compound  symmetry  system  theory  remark  result
Ag2GeSTe2  #156  -  MGGAC  -  density of states within about 0.2 eV of the Fermi level 0.612 states/eV per atom
CoWN2  #186  -  WC  not the ground state  density of states within about 0.2 eV of the Fermi level 0.820 states/eV per atom; spin polarisation near the Fermi level -54.65 %; largest spin moment on one atom 2.068 μB
ScSi  #62  -  HSE06 hybrid DFT  -  density of states within about 0.2 eV of the Fermi level 0.337 states/eV per atom
RuAu  P4/nmm  -  HISS  -  density of states within about 0.2 eV of the Fermi level 0.560 states/eV per atom; mean Fermi velocity 5.581 10⁵ m/s; shear modulus (Hill average) 83.65 GPa; Young's modulus (Hill average) 221.4 GPa; elastic constant C11 430.7 GPa; elastic constant C12 100.0 GPa
Sc2SnO  #166  -  DFT (PBEsol)  -  density of states within about 0.2 eV of the Fermi level 0.474 states/eV per atom; mean Fermi velocity 4.992 10⁵ m/s; shear modulus (Hill average) 57.93 GPa; Young's modulus (Hill average) 148.3 GPa; elastic constant C11 193.7 GPa; elastic constant C12 66.47 GPa
HfZr2Pd  #123  -  HISS  -  density of states within about 0.2 eV of the Fermi level 0.839 states/eV per atom
Ga3P2Bi  #156  keeping the Ga3P2Sb lattice  r2SCAN meta-GGA  -  density of states within about 0.2 eV of the Fermi level 0.091 states/eV per atom
MgZr3  #139  (001) in-plane biaxial strain of +1.5%  HSE06 hybrid DFT  doubtful: the average over energy may be far from the value at the Fermi level itself, and can even change the other way  density of states within about 0.2 eV of the Fermi level 0.578 states/eV per atom